* gas-phase reaction MoCp2 + B(OH)(OSiH3)2 → MoH(OB(OSiH3)2)Cp2, second reactant: a molecular model of boron's hydroxyl; surface modeled: silica: ωB97X-D3(BJ) Hirshfeld charge on the Mo in the first reactant 0.36 e, H-O distance (reacting bond in the second reactant) 0.96 Å, H-O Mayer bond order (reacting bond in the second reactant) 0.91